DFT results

r²SCAN+SOC run on Pd5Sn7 (I4mm) (remark: doubtful: it includes the strain energy of another functional's geometry) finished: E_f = -0.4 eV per atom
LAK run on Cd5S3Te2 (I-4m2) (remark: doubtful: it includes the strain energy of another functional's geometry) finished: E_f = -0.8 eV per atom
r²SCAN+rVV10 run on Nb2Rh3Ta (P4/mmm) finished: E_f = -0.5 eV per atom
AM05 run on Ta3W2 (I4/mmm) (remark: doubtful: it includes the strain energy of another functional's geometry) finished: E_f = -0.1 eV per atom
r²SCAN run on ScSb2O4Cl (P4/mmm) finished: E_f = -2.2 eV per atom
GGA-PBEsol run on AlCaOY2 (P4/mmm) finished: E_f = -1.4 eV per atom
optB88-vdW run on Sn5S2Se3 (R-3m) (remark: doubtful: it includes the strain energy of another functional's geometry) finished: E_f = -0.5 eV per atom
vdW-DF2 run on RbBa2TlI6 (R3) finished: E_f = -1.8 eV per atom
HSE06 run on AgCoNb (P63/mmc) (remark: doubtful) finished: E_f = 0.3 eV per atom
PET-OMat-S (machine-learned potential) run on AlIn4PSb4 (R3m) finished: E_f = -0.1 eV per atom
BEEF-vdW run on CuGe2Sr (R-3m) finished: E_f = -0.3 eV per atom
OFR2 run on Y2AlSi2 (Immm) finished: E_f = -0.8 eV per atom
HSE06 run on Mo2RuW3 (P4/mmm) (remark: doubtful: it includes the strain energy of another functional's geometry) finished: E_f = 0.1 eV per atom
SevenNet-0 (machine-learned potential) run on CaGa2In (Cmcm) finished: E_f = -0.4 eV per atom
LDA run on BiFTe (P63mc) finished: E_f = -1.1 eV per atom
r²SCAN+rVV10 run on CoGaK2O4 (Pm) (remark: doubtful: it includes the strain energy of another functional's geometry) finished: E_f = -1.6 eV per atom